monoclinic Cu2GeS3 (Cc) was studied in Boltzmann equation in r²SCAN, where its κL,max/κL,min (r2SCAN, 300 K) equals 1.1, its r2SCAN phonon thermal conductivity κph in the direction of poorest heat conduction at 300 K equals 5.69 W m-1 K-1, its mode-averaged phonon linewidth normalized by frequency at 300 K with the r2SCAN meta-GGA equals 3.5 % and its average κL at 300 K (BTE, r2SCAN) equals 6.01 W m-1 K-1. In the lab, Cu2GeS3 (Cc) shows a thermal conductivity of 1.2 W/(m K) (polycrystal, 298 K). Within Boltzmann equation in r²SCAN, Li2MgCrRe2B6P12 (Cm) (temperature: 300) is found to have a κL,max/κL,min (r2SCAN, 300 K) of 6.6, a mode-averaged phonon linewidth normalized by frequency at 300 K with the r2SCAN meta-GGA of 0.6 % and a wave-like tunneling fraction of the lattice thermal conductivity at 300 K from the Boltzmann transport equation with r2SCAN of 3.31 %. Within Boltzmann equation in r²SCAN, BaCaFeN2 (C2/m) (remark: without scattering by spins) is found to have a κL,max/κL,min (r2SCAN, 300 K) of 1.6, a r2SCAN phonon thermal conductivity κph in the direction of poorest heat conduction at 300 K of 4.79 W m-1 K-1 and an average κL at 300 K (BTE, r2SCAN) of 6.21 W m-1 K-1. Within Boltzmann equation in r²SCAN, Sn2As5 (P-1) (remark: without scattering by electrons; metallic, and in good metals electrons carry most of the heat; the lattice part leaves out scattering by electrons, so may be too high) is found to have a κL,max/κL,min (r2SCAN, 300 K) of 3.5, a r2SCAN phonon thermal conductivity κph in the direction of poorest heat conduction at 300 K of 1.04 W m-1 K-1 and an average κL at 300 K (BTE, r2SCAN) of 2.64 W m-1 K-1.